bare α-quartz SiO2(0001) with a siloxane-bridged termination, one impact of a neutral 25 eV Kr atom, incident along the normal, aimed at a point 0.1 Å from the highest Si atom, on a line that passes 1.57 Å from O at the top and 1.51 Å from O 0.1 Å below the top, slab at 0 K, depths below the host's highest atom, negative above it | r2SCAN molecular dynamics (remark: one trajectory, not a mean) | kinetic energy of the projectile at t = 106.8 fs 0.93 eV | kinetic energy of the projectile at t = 147.7 fs 1.06 eV
rearranged a-Si3N4 + F + NH system, one impact of a neutral 15 eV Ar atom, polar angle 0°, aim offset 0.1 Å from the middle of the largest open gap between the top atoms, incoming line 0.24 Å from H (1.7 Å below top) and 0.37 Å from N (2.5 Å below top), 0 K substrate, at the moment the projectile feels the largest force | r2SCAN molecular dynamics (remark: the total energy wasn't well conserved; one trajectory, not a mean; a learned potential made the glass) | projectile kinetic energy E_k 6.09 eV